Ca2La2Rh (P4/mmm) by r²SCAN -> volume 36.8 Å³/atom
AlB2 (P6/mmm) by GGA-PBEsol -> volume 8.5 Å³/atom